In experiments on unstrained Sb2S3 (stibnite, Pnma), the density is 4.5 g/cm³ (specific gravity).
Task: estimate the PBE+D3(BJ) result for antimony sulfide (space group R$\bar{3}$m) (biaxially strained by -2.4% in the (0001) plane).
Answer: cell length a 3.785 Å, unit-cell parameter c 27.83 Å, mass per unit volume 4.900 g cm⁻³, average distance from each atom to its closest neighbor 2.685 Å, shortest Sb nearest-neighbour distance 2.644 Å and maximum distance from Sb to its first-shell neighbors 2.850 Å